DFT results

## ordered Ti0.25Zr0.75SSe [P3m1, #156], on the lattice of TiW3S4Se4
optB88-vdW results
DOS near EF (about ±0.4 eV): 0.507 states/eV per atom

## Cu2ZnSnS4 [Ama2], +0.8% uniaxial strain along [100]
HSE06 hybrid DFT results
DOS near EF (about ±0.4 eV): 0.116 states/eV per atom

## UCo2Si2 [Fmmm, #69]
mBEEF results
DOS near EF (about ±0.4 eV): 0.966 states/eV per atom
spin polarisation near the Fermi level: 32.29 %
largest on-site spin moment: 1.954 Bohr magnetons

## Al3B4N6As [R3m, #160], +1.6% biaxial strain in the (0001) plane
WC results
DOS near EF (about ±0.4 eV): 0.053 states/eV per atom

## ScV2B6 [P6/mmm], P6/mmm order with 50% unlike pairs
AM05 results
DOS near EF (about ±0.4 eV): 0.300 states/eV per atom

## ordered Hf0.5Ti0.5Ag5 [I4/mmm, #139], +0.5% uniaxial strain along [001]
AM05 results
DOS near EF (about ±0.4 eV): 0.573 states/eV per atom

## MnAl3 [P42/mnm], -0.8% biaxial strain in the (001) plane
r2SCAN meta-GGA results
DOS near EF (about ±0.4 eV): 0.214 states/eV per atom
spin polarisation near the Fermi level: 46.97 %
largest on-site spin moment: 1.133 Bohr magnetons

## Fe2NiB [I-4, #82], +1.5% uniaxial strain along [100]
r2SCAN meta-GGA results
DOS near EF (about ±0.4 eV): 0.642 states/eV per atom
spin polarisation near the Fermi level: -50.53 %
largest on-site spin moment: 2.775 Bohr magnetons
ΔE vs. the undeformed cell: 1.286 meV/atom
tension-positive uniaxial stress: 2.809 GPa

## MnSnGe [I4mm, #107], spins up-up-down-down
DFT-LDA results
DOS near EF (about ±0.4 eV): 0.791 states/eV per atom
largest on-site spin moment: 1.203 Bohr magnetons

## TiW [P4/mmm]
r2SCAN+rVV10 results
DOS near EF (about ±0.4 eV): 1.472 states/eV per atom

## SrAl6Zn4 [P-6m2]
HSE06 hybrid DFT results
remark: doubtful
DOS near EF (about ±0.4 eV): 0.310 states/eV per atom

## SrIn5O8 [F-43m]
vdW-DF-cx results
DOS near EF (about ±0.4 eV): 0.090 states/eV per atom

## TaSn3S4Te4 [Pm, #6]
rev-vdW-DF2 results
DOS near EF (about ±0.4 eV): 0.339 states/eV per atom

## ordered TiCoSi0.5Ge0.5 [Pmc21, #26], Pmc21 order with 25% unlike pairs
HSE12s results
DOS near EF (about ±0.4 eV): 0.476 states/eV per atom

## ordered Ta0.5Nb0.5 [P4/mmm, #123]
HSE06 hybrid DFT results
DOS near EF (about ±0.4 eV): 1.163 states/eV per atom

## Nb3Si5C8 [P3m1, #156], -1.2% uniaxial strain along [1-100]
r2SCAN meta-GGA results
DOS near EF (about ±0.4 eV): 0.335 states/eV per atom
ΔE vs. the undeformed cell: 1.953 meV/atom
tension-positive uniaxial stress: -4.368 GPa

## Ba5YC6 [C2/m, #12]
optB88-vdW results
DOS near EF (about ±0.4 eV): 1.115 states/eV per atom

## Hf3TaS2Te5Se [Pm], +3% biaxial strain in the (010) plane
r2SCAN meta-GGA results
DOS near EF (about ±0.4 eV): 0.384 states/eV per atom

## α-IrSn4
r2SCAN meta-GGA results
DOS near EF (about ±0.4 eV): 0.234 states/eV per atom
modulus of rigidity (Hill average): 48.26 GPa
modulus of elasticity (Hill average): 122.8 GPa
elastic modulus C11: 145.6 GPa
elastic modulus C12: 60.91 GPa
elastic modulus C13: 56.07 GPa

## Hf6Zn4InPb [I4/mmm, #139], +3% biaxial strain in the (001) plane
HSE06 hybrid DFT results
DOS near EF (about ±0.4 eV): 0.590 states/eV per atom
average in-plane stress (tensile positive): 3.660 GPa

## Co3Ni3Cu2 [Pmn21, #31]
r2SCAN meta-GGA results
DOS near EF (about ±0.4 eV): 0.861 states/eV per atom
spin polarisation near the Fermi level: -66.72 %
largest on-site spin moment: 1.909 Bohr magnetons

## LaOsAl4 [Pmma, #51], +2.4% biaxial strain in the (010) plane, other dimensions held
vdW-DF-cx results
DOS near EF (about ±0.4 eV): 0.425 states/eV per atom

## CrN (chromium nitride) [I4/mmm, #139], +2% biaxial strain in the (110) plane
MVS results
DOS near EF (about ±0.4 eV): 0.199 states/eV per atom
largest on-site spin moment: 2.723 Bohr magnetons
experiment: unstrained CrN (orthorhombic, Pnma): ordered moment 2.4 μB (for Cr)

## ZnS2C2Te6F6 [R-3]
rev-vdW-DF2 results
DOS near EF (about ±0.4 eV): 0.269 states/eV per atom

## PbNb6S16 [Amm2, #38], at 1 GPa
GGA-PBEsol results
DOS near EF (about ±0.4 eV): 0.346 states/eV per atom

## USbBi [P4/nmm, #129], +3.6% biaxial strain in the (001) plane, other dimensions held
r2SCAN meta-GGA results
DOS near EF (about ±0.4 eV): 1.347 states/eV per atom
largest on-site spin moment: 2.567 Bohr magnetons
ΔE vs. the undeformed cell: 31.44 meV/atom
average in-plane stress (tensile positive): 4.167 GPa

## KUCuS3 [Cmcm, #63], +0.5% uniaxial strain along [001]
r2SCAN meta-GGA results
DOS near EF (about ±0.4 eV): 0.314 states/eV per atom
spin polarisation near the Fermi level: 99.98 %
largest on-site spin moment: 2.074 Bohr magnetons

## U2Fe3Si [P63/mmc]
DFT-LDA results
DOS near EF (about ±0.4 eV): 1.561 states/eV per atom

## PbCoS2 [P4/nmm, #129], spins ferromagnetic
r2SCAN meta-GGA results
DOS near EF (about ±0.4 eV): 0.473 states/eV per atom
spin polarisation near the Fermi level: -34.93 %

## ScFe6Ge4 [R-3m, #166], spins parallel
GGA-PBEsol results
DOS near EF (about ±0.4 eV): 1.002 states/eV per atom
spin polarisation near the Fermi level: -38.87 %
largest on-site spin moment: 1.705 Bohr magnetons

## C8H6N2O2Te4 [P-1, #2]
GGA-PBEsol results
DOS near EF (about ±0.4 eV): 0.097 states/eV per atom

## ZnHgAs2P2 [C2], C2 order with 50% unlike pairs
GGA-PBEsol results
DOS near EF (about ±0.4 eV): 0.091 states/eV per atom
energy difference ΔE with respect to the C2 arrangement having 67% dissimilar-atom pairs: 4.399 meV/atom